compound & space group & system & functional & remark & volume per atom [Å3/atom] \\
\hline
Mn4SiC2As & P-6m2 & - & HSE & not the ground state; doubtful & 12.6 \\
PbCd$_{2}$ZnSe$_{4}$ & Pm & - & SevenNet-l3i5 (machine-learned potential) & - & 30.4 \\
ZrTiO$_{4}$ (zirconium titanate) & P2/c & -1% (010) biaxial strain & r²SCAN & - & 10.5 \\
HfTi$_{2}$B$_{4}$ & Immm & - & GGA-PBEsol & - & 10.1 \\